Simulation summary

## Mg₂Pd₃Sn₂ (space group R3m)
DFT (r2SCAN) results
lattice constant a: 4.514 Å
lattice constant c: 21.90 Å

## Na3TeH (space group Pm-3m), Bi substituting for Te, 1 in 8
DFT (r2SCAN) results
lattice constant a: 4.738 Å
mean distance from the doped site to its 12 nearest neighbours: 3.384 Å
change in volume per atom: 1.003 %

## tetragonal lanthanum orthovanadate (space group I4₁/amd), H at the O position (H_O), 3.12% H doping
hybrid DFT (HSE06) results
lattice constant a: 7.460 Å
lattice constant c: 6.534 Å
mean distance from the doped site to its nearest neighbour: 1.722 Å
change in volume per atom: 0.220 %

## omega-phase titanium, substitutional La dopant (La_Ti) (14-fold site), 5.56% La doping
DFT (r2SCAN) results
lattice constant a: 4.637 Å
lattice constant c: 2.874 Å
mean distance from the doped site to its 14 nearest neighbours: 3.094 Å
change in volume per atom: 4.840 %